## cubic CoIr3 [#221]
r²SCAN+rVV10 results
remark: doubtful: it includes the strain energy of another functional's geometry
ΔE_mix vs. Fm-3m Ir and Fm-3m Co: 120.3 meV per atom